formula & case & method & remark & result \\
\hline
SiCl4 adsorbed on AlN(10-10), with one OH on each top Al and one H on each top N & coverage 1.08 per nm², reacted: split into SiCl3 (on O) and Cl (unbound), 1 Si-Cl bond opened & r²SCAN+rVV10 & not checked against measurements; the surface is metastable, as it has a lower form; other products may be lower & reactive chemisorption energy, gas-phase reference (negative = exothermic) -1.51 eV \\
In_Si in CoSi(100) (Co/Si-terminated, site depth 0.6 Å) & In displaced from the lattice site after relaxation & r²SCAN+rVV10 on rescaled rev-vdW-DF2 geometries & the same calculation in rev-vdW-DF2 missed its lab check on pure metals; the slab may have a lower magnetic state & energy of segregation from the corresponding site 4.4 Å deep to this site (negative if favorable) -1.58 eV \\
InGaZnO$_{4}$ (amorphous) & O atom (neighbours Ga at 1.87 Å (which has 4 O), Ga at 1.92 Å (5 O), In at 2.09 Å (5 O); 2.91 Å from the defect) at an O vacancy (charge 0; the missing O was bonded to 2 In and 1 Ga; nearest metals In at 1.4 Å, Ga at 1.7 Å, In at 2.2 Å, Ga at 3.7 Å and Ga at 3.7 Å) & r²SCAN with a full core hole & such values missed their lab check; a learned potential made the glass & O K-edge absorption onset shift relative to the same atom without the defect -1.11 eV; defect-induced shift of the same atom's O K-edge absorption centroid -0.11 eV \\
gas-phase ligand exchange between WF$_{6}$ and BCl$_{3}$ to form WClF$_{5}$ and BCl$_{2}$F & - & PBE0-D3(BJ)//ωB97X-D3(BJ) & not checked against measurements & H(TS) − ΣH(isolated starting reactants) at 298 K for step 1 of 2 on the singlet path 81.8 kJ/mol \\
periodic (101) heterostructure of rutile-structured TiO$_{2}$ and SiO$_{2}$ & 2 cation layers alternating with 1, no applied stress, P21/c space group & r²SCAN+rVV10 & not checked against measurements & normalized projection of the VBM onto O atoms 0.99; titanium character of the conduction-band-edge states 0.87; oxygen character of the conduction-band-edge states 0.11 \\
bare Rh(111) & Cl atom (in Cl4Nb; bonded to Nb, and to Rh of the surface; one of 3 alike) of reacted NbCl5 (split into Cl4Nb (on Rh) and Cl (on Rh)), coverage 1.01 per nm² & r²SCAN+rVV10 & other products may be lower & internuclear distance of the chlorine-niobium bond 2.45 Å; adsorbate–surface Cl–Rh bond length 2.39 Å; vertical offset Δz from the highest non-H atom of the pre-adsorption surface 2.5 Å \\
the gas-phase dissociation WBr4 → WBr3 + Br & - & ωB97M-V//ωB97X-D3(BJ) & not checked against measurements & bond dissociation energy (BDE) at 0 K 3.14 eV \\
breakdown of RuO$_{3}$(OH) already adsorbed on ruthenium (10$\bar{1}$1) into RuO$_{3}$* and OH* & - & harmonic transition-state theory on optB88-vdW//rev-vdW-DF2 & the same calculation in rev-vdW-DF2 missed its lab check on barriers; a bond is so stretched that an adsorbate may be little more than its pieces & decadic logarithm of the forward rate coefficient in s⁻¹ at 200 °C 9.3; decadic logarithm of the forward rate coefficient in s⁻¹ at 300 °C 10.1; decadic logarithm of the forward rate coefficient in s⁻¹ at 400 °C 10.6 \\
the gas-phase dissociative ionization e⁻ + SbH2Ph → SbHPh + H⁺ + 2 e⁻ & - & CCSD(T)//ωB97X-D3(BJ) & not checked against measurements & 0 K thermochemical threshold energy 16.31 eV \\
W substituting for Si at the coincidence interface of tetragonal WSi2(110) with Si-terminated 3C-SiC(111) & one antisite atom per 0.71 nm², 4:9 coincidence of surface cells, 0.2° rotation, SiC strained by -1.7% and -2.5% & r²SCAN & this method missed its lab check; an idealized interface, with no sites tried inside the SiC & per-antisite change in the ideal work of separation (Rice–Wang), WSi$_{2}$ fracture surface, negative if embrittling 0.03 eV; change in the work of separation per unit area, antisite atom on the WSi$_{2}$ fracture surface 0.01 J/m² \\
free pair of neutral phosphorus and calcium atoms & lowest potential curve found, separated-atom asymptote set to zero & scalar-relativistic ωB97M-V & not checked against measurements & pair interaction energy at an interatomic distance of 0.45 Å 946.6 eV; pair interaction energy at an interatomic distance of 0.5 Å 708.7 eV; pair interaction energy at an interatomic distance of 0.6 Å 429.2 eV; pair interaction energy at an interatomic distance of 0.7 Å 282.6 eV; pair interaction energy at an interatomic distance of 0.8 Å 191.9 eV; pair interaction energy at an interatomic distance of 0.9 Å 126.5 eV \\
amorphous Ga-Zn oxide (Ga:Zn = 1:2) & Ga atom (with a share of the trapped electrons; neighbours O at 1.89, 1.91 and 1.96 Å; nearest metal Zn at 2.38 Å; 5.68 Å from the defect) at interstitial H (charge -1; as a hydroxyl; nearest metals Zn at 2.4 Å, Ga at 2.5 Å, Zn at 2.5 Å, Zn at 2.5 Å and Ga at 3.0 Å) & r²SCAN & such values missed their lab check; a learned potential made the glass; metals trap two of the electrons, and in HSE06 such forms are almost never as stable as charge +1 & ⁷¹Ga C_Q -18.8 MHz; electric-field-gradient (EFG) asymmetry η 0.42 \\